Computed values

monoclinic calcium selenide CaSe2 in C2/c, monoclinic
functional: HSE06 hybrid DFT
remark: doubtful: it includes the strain energy of another functional's geometry
ΔHf: -1.36 eV per atom

tetragonal Mg-Zr-Co-Rh compound MgZrCoRh in P-42m, tetragonal, lattice fixed to that of MgZrRuRh
functional: r2SCAN meta-GGA
bulk modulus: 120 GPa

rhombohedral Ga7N3As4 in R3m, rhombohedral, 8 GPa
functional: DFT-LDA
electronic DOS in a window of about ±0.4 eV centered on the Fermi energy: 0.075 states/eV per atom

B1 titanium monocarbide, uniaxial [110] strain of -1%
functional: TM
electronic DOS in a window of about ±0.2 eV centered on the Fermi energy: 0.143 states/eV per atom
strain energy: 1.325 meV per atom
uniaxial stress (+ tensile, − compressive): -3.419 GPa

orthorhombic Gd4SnPTe2 in Imma, orthorhombic, C2/m configuration, 62% heteroatomic pairs
functional: HSE06 hybrid DFT
net spin moment: 3.54 μB per atom

hexagonal Ti6Ge2Si in P-62m, hexagonal
functional: DFT-LDA
electronic DOS in a window of about ±0.2 eV centered on the Fermi energy: 0.588 states/eV per atom

PtBi2 in C2/m
functional: DFT (PBEsol)
average nearest-neighbor distance at the 8-coordinate Pt site: 2.859 Å

triclinic ordered Zn0.5Mg0.5Se in P1, triclinic
functional: PET-OMAD-S (machine-learned potential)
isotropic aggregate VS: 2.071 km s⁻¹
Debye temperature derived from elastic moduli: 239.4 K